Simulation summary

Formula & Symmetry & Theory & Atomic volume [Å³ per atom] \\
\hline
hexagonal intermetallic CaHgTl & P6$_3$mc & r²SCAN & 27 \\
orthorhombic cesium cobalt sulfide (Cs$_2$CoS$_2$) & Ibam & GGA-PBE & 32 \\
cubic radium thorium titanium oxide (Ra$_2$ThTiO$_6$) & Fm-3m & r²SCAN & 16 \\
orthorhombic intermetallic Nb$_9$Rh & Cmcm & GGA-PBE & 18 \\